Q: What does r²SCAN give for Sr2BiNbO6 (Pc)?
A: The cell volume per atom is 14.8 Å³/atom.